Simulation summary

hexagonal TaMoS4 in P-6m2, #187, (0001) biaxial strain, ε∥ = +1% by GGA-PBE → electronic density of states near the Fermi level (within about 0.4 eV) 0.333 states/eV per atom